free pair of neutral helium and aluminum atoms, Φ = V/VC, with VC the bare-nucleus Coulomb repulsion, lowest electronic state found by scalar-relativistic r2SCAN (remark: not checked against measurements) => screening function (1.2 Å apart) 0.0144, screening function (1.3 Å apart) 0.0108, screening function (1.4 Å apart) 0.00841, screening function (1.5 Å apart) 0.00669, screening function (1.6 Å apart) 0.00543, screening function (1.8 Å apart) 0.00370
ordered Hf0.5Zr0.5O2 (Pc, monoclinic), pair made of a H interstitial and C on the O site, polar orthorhombic phase, alternating Hf and Zr (001) planes, -3 charge state, 4-fold coordinated O site, C1 symmetry by r2SCAN (remark: the structure may be metastable in r2SCAN) => bond length H-Zr (at the defect) 1.967 Å, mean distance from C to 2 Zr neighbours (for the defect's C) 2.107 Å, net spin moment 0 μB
MoCl4 + HI + H2 thermal ALD of Mo on an Mo(110) substrate, reactants dosed in the order listed, doses: 10 Pa for 2 s then 100 Pa for 10 s then 100 Pa for 10 s, with 5 s purges by a mean-field microkinetic model on r2SCAN+rVV10//rev-vdW-DF2 (worse than guessing on published processes) (remark: this model missed its lab check; self-limited growth) => net Mo growth per cycle (200 °C) 0.56 atoms/nm², net Mo growth per cycle (300 °C) 0.61 atoms/nm²
monoclinic HfO2 (P21/c, monoclinic), migration of the Fe interstitial, path: the lowest for long-range travel, charge +3 by PBEsol (remark: a change of spin could lower the barrier; a rival form or path lies close; not checked against measurements) => migration volume (positive if pressure raises the barrier) 7.1 Å³
wet-chemical oxidation of the Si-H bond in a SiH2(GeH3)-H cluster representing SiGe by aqueous HO2⁻, 3 additional explicit water molecules, 1 M etchant, stepwise oxidation by ωB97M-V/C-PCM//B3LYP-D4 (remark: this method missed its lab check; probably too high, as this functional overestimates saddles with a long O-O bond) => Gibbs energy barrier at 25 °C (largest rise from the reactants or any minimum reached first) 76.1 kJ/mol, log10 of the Eyring rate per bond in s⁻¹ (25 °C, 1 mol/L of etchant) -0.5
Ti-substituted Pca2₁ ZrO2, 6.25% of cation sites, Zr30Ti2O64 SQS supercell, one configuration, matched to the polar phase's (001) plane at +2% biaxial strain, own lowest-energy orientation by PBEsol (remark: not checked against measurements) => shortest edge of the pseudocubic cell 4.979 Å, middle edge of the pseudocubic cell 5.131 Å, longest edge of the pseudocubic cell 5.354 Å
formation of the [VOF3(OH)(H2O)]⁻ anion by H⁺ release from aqueous [VOF3(H2O)2] by DLPNO-CCSD(T)/CBS//B3LYP-D4 plus ωB97M-V/SMD solvation with no outer waters and a literature proton hydration energy (remark: the same calculation in ωB97M-V/SMD missed its lab check; the method's mean absolute error on like measurements is 4.4 log units) => pKa at 25 °C 1.8
InGaZnO4 in a low-density amorphous state at 4.75 g/cm³, Zn atom (bonded to 3 O; to 4 O without the defect; 2.47 Å from the defect) at an O vacancy (charge 0; the missing O was bonded to 2 In and 1 Zn; nearest metals In at 2.1 Å, In at 2.2 Å, Zn at 2.5 Å, Zn at 2.8 Å and Zn at 3.6 Å) by r2SCAN (remark: such values missed their lab check; a learned potential made the glass) => quadrupole coupling C_Q of ⁶⁷Zn 57.4 MHz, field-gradient asymmetry η 0.32
dissociative (e,2e) reaction of gas-phase WF(NH2) leading to neutral W(NH2) and the F⁺ ion by r2SCAN-D4//ωB97X-D3(BJ) (remark: not checked against measurements; a ground state's spin is unsure) => thermochemical threshold energy at 0 K 23.64 eV
OH-terminated α-cristobalite SiO2(101), 4.9 single SiOH/nm², reaction O-H* + SiMe3(NMe2) → O-SiMe2(NMe2)* + CH4 (first ligand exchange), surface supercell of 1.63 nm² by rev-vdW-DF2//r2SCAN+rVV10 (remark: r2SCAN+rVV10 missed its lab check on barriers; a higher saddle may lie on the way) => activation barrier (from the adsorbed state) 1.94 eV, transition-state energy (relative to the separated reactants) 1.02 eV, reverse barrier (from the adsorbed products) 2.82 eV
bare C54-TiSi2(001), HfCl4 adsorbed on a full inhibitor layer of pyridine (bound by pyridine → C5H4N* + H*; 3.8 per nm²), less one molecule per cell,, 1.57 nm² cell by r2SCAN+rVV10 (remark: the slab has a lower form) => shortest distance from the molecule's Cl to the surface's Ti 2.52 Å, shortest distance from the molecule's Hf to the surface's Si 2.67 Å, height of the precursor's Hf above the undisturbed layer's top heavy atom -1.5 Å, net Bader charge of the adsorbed molecule -0.45 e
gaseous tetrakis(diethylamido)titanium (Ti(NEt2)4), C atom (bonded to 2 H, N and C; one of 8 alike), free gas-phase molecule by r2SCAN on r2SCAN+rVV10 geometries => Bader charge of C (ground state) 0.42 e, Bader charge of C (with the core hole, counting its charge) -0.73 e, range of the initial-state C 1s shifts over the like atoms (highest less lowest) 0.27 eV
Si2H6 adsorbed on bare monoclinic ZrO2(-111), coverage 0.75 per nm², intact by r2SCAN+rVV10 (remark: at best metastable, as a reacted form is lower in r2SCAN+rVV10) => shortest bond from adsorbate H to surface Zr 2.09 Å, shortest bond from adsorbate Si to surface O 1.72 Å, largest change in Si-H bond length on adsorption 0.154 Å, largest change in Si-Si bond length on adsorption 0.066 Å
delta-Ni2Si, structure optimized with r2SCAN, axes chosen so that c > a > b by HSE06 + Boltzmann transport with a constant mean free path (remark: the same calculation in r2SCAN missed its lab check; the mean Hall coefficient's sign depends on the scattering that is assumed) => ordinary weak-field Hall coefficient at 295 K (negative if electron-like) (field along a) -0.271 ×10⁻¹⁰ m³/C, ordinary weak-field Hall coefficient at 295 K (negative if electron-like) (field along b) -2.36 ×10⁻¹⁰ m³/C, ordinary weak-field Hall coefficient at 295 K (negative if electron-like) (field along c) -0.117 ×10⁻¹⁰ m³/C, ordinary weak-field Hall coefficient at 295 K (negative if electron-like) (averaged over directions) -0.915 ×10⁻¹⁰ m³/C
polar orthorhombic (Pca21) Hf0.5Zr0.5O2 with Ce on 12.5% of the cation sites, stress-free, one quasi-random Hf14Zr14Ce4O64 cell, lowest unconstrained path found for polarization reversal in 32 formula units by PBEsol (remark: not checked against measurements; may be too low; the saddle is unconfirmed) => switching barrier 33.8 meV per formula unit
wurtzite Al0.75Sc0.25N alloyed with Ga at 8.33% of the cation sites, (0001) film, -3% biaxial strain, one Al32Sc12Ga4N48 SQS by r2SCAN+rVV10 => volume per cation site 21.87 Å³, c/a ratio 1.652, mean internal parameter u 0.3771, mean in-plane stress (positive if tensile) -11.7 GPa
cubic BAs, Cu on the B site, [defect] = 1×10²⁰ cm⁻³, q = -2, ignoring scattering from mobile carriers by HSE06 (partly with r2SCAN force constants) + T-matrix and Boltzmann transport (remark: the same calculation in r2SCAN missed its lab check on dopants that give free carriers) => lattice thermal conductivity at 300 K (free paths limited by boundaries to 20 nm) 18.3 W/(m K), lattice thermal conductivity at 300 K (free paths limited by boundaries to 100 nm) 46.4 W/(m K), lattice thermal conductivity at 300 K (free paths limited by boundaries to 1000 nm) 86.9 W/(m K)
diamond cubic Si (Fd-3m), Ti on Si's site, charge -1, spin 1/2, about D2d symmetry, nucleus: Si with 4 Si at 2.35 to 2.36 Å, 5.95 Å from the atom with the most spin, mean of 4 alike by DD-PBE0 on HSE06 geometries (remark: sensitive to the k-mesh; the isotropic part lacks core polarization) => isotropic ²⁹Si hyperfine coupling a 1.17 MHz, axial ²⁹Si hyperfine coupling b (A∥ = a + 2b) 0.15 MHz
hexagonal close-packed Zn by TASK (remark: not checked against measurements) => product ρλ of resistivity and mean free path (constant mean free path, along a) 10.7 ×10⁻¹⁶ Ω m², product ρλ of resistivity and mean free path (constant mean free path, along c) 8.08 ×10⁻¹⁶ Ω m², product ρλ of resistivity and mean free path (constant mean free path, averaged over directions) 9.65 ×10⁻¹⁶ Ω m²
gas-phase reaction GaMe2(NEt2) → GaHMe2 + EtN=CHMe by transition-state theory on ωB97M(2)//PBE0-D3(BJ) (remark: not checked against measurements) => log10 of the high-pressure rate constant in s⁻¹ (200 °C) -4.0, log10 of the high-pressure rate constant in s⁻¹ (300 °C) -0.9, log10 of the high-pressure rate constant in s⁻¹ (400 °C) 1.2
Cu2O(100) with 5.6 bridging OH per nm² (a model of copper's native oxide), bis(ethylcyclopentadienyl)ruthenium adsorbed on a full inhibitor layer of ethanol (bound by EtOH + OH* → C2H5O* + H2O; 5.6 per nm²), 1.43 nm² cell by r2SCAN+rVV10 => shortest distance from the molecule's H to an inhibitor's H 2.15 Å, height of the precursor's Ru above the undisturbed layer's top heavy atom 3.6 Å, net Bader charge of the adsorbed molecule 0.01 e
β-Si3N4, pair made of an O interstitial and P on the Si site, charge 0, spin 1/2, about Cs symmetry, nucleus: P with 1 O at 1.49 Å and 3 N at 1.66 to 1.69 Å, part of the defect, 3.0 Å from the atom with the most spin by HSE06 => net spin on the atom (in its Voronoi cell) -0.001 electrons
reaction of Al(CH3)3 with HCl to form Al(CH3)2Cl and CH4 in the gas phase by r2SCAN-D4//ωB97X-D3(BJ) => reaction enthalpy at 298 K -178.6 kJ/mol
polar Pca2₁ HfO2 containing Y on 6.25% of cation sites together with compensating O-site vacancies on 1.56% of O sites, (111) film, +2% biaxial strain, one Hf30Y2O63 SQS by PBEsol (remark: not checked against measurements) => mean static permittivity (at fixed strain) 25.7, static permittivity normal to the film (at fixed strain) 23.8, mean optical permittivity 5.05, static permittivity along the long axis a (at fixed strain) 21.4, static permittivity along b (at fixed strain) 27.4, static permittivity along the polar axis c (at fixed strain) 28.3